Calculated properties

Cs2PtH6 [Fm-3m] / r²SCAN+D3 / heat of formation -0.47 eV per atom
Nb4NiP [P4/mcc] / r²SCAN+rVV10 / volume 15.5 Å^3/atom
Be(OH)2 [P212121], gap: G0W0, wavelength: 157, thickness: 500 / r²SCAN+rVV10 with independent particles and G0W0's gap, where absorption reaches 1 per μm (remark: 0.38 eV above the gap) / E(α = 1 μm⁻¹) 9.50 eV
BaH3Sr [P-6m2] / r²SCAN / maximum zone-center phonon frequency without the nonanalytic correction 1009 cm-1 / lowest optic-mode frequency ω_opt,min 72 cm-1 / frequency of H vibrating in phase with its periodic images 677 cm-1